Computed values

SCAN run on orthorhombic AlAsGaN in Pmm2, #25, with the lattice vectors of GaAlNP finished: density of states N(E) averaged over approximately E_F ± 0.2 eV = 0.090 states/eV per atom
PBEsol run on B2 CuZn finished: density of states N(E) averaged over approximately E_F ± 0.2 eV = 0.247 states/eV per atom, mean carrier speed at the Fermi energy = 12.85 10⁵ m/s
PBEsol run on monoclinic AgCu2Ni in P2, #3, (001) biaxial strain, ε_∥ = +4.5%, ε_⊥ = 0 finished: density of states N(E) averaged over approximately E_F ± 0.2 eV = 0.575 states/eV per atom, strain energy E_s = 51.91 meV atom⁻¹, average in-plane normal stress (+ tensile, − compressive) = 12.98 GPa
PBEsol run on tetragonal BMg2 in P4_2/mnm, #136 finished: density of states N(E) averaged over approximately E_F ± 0.2 eV = 0.350 states/eV per atom
LDA run on trigonal AuInSe2 in P3m1, #156 finished: density of states N(E) averaged over approximately E_F ± 0.2 eV = 0.199 states/eV per atom
PBE run on tetragonal ordered Sn0.6Ge0.4 in P4/mbm, #127 (remark: doubtful) finished: density of states N(E) averaged over approximately E_F ± 0.2 eV = 0.520 states/eV per atom
LDA run on orthorhombic Mo2P5Re2Ta in Amm2, #38, pressurized to 2.5 GPa finished: density of states N(E) averaged over approximately E_F ± 0.2 eV = 0.521 states/eV per atom
PBE run on monoclinic Ir7Ni in C2/m, #12, biaxial ε_∥ = +2.4%, (100) plane finished: density of states N(E) averaged over approximately E_F ± 0.2 eV = 1.159 states/eV per atom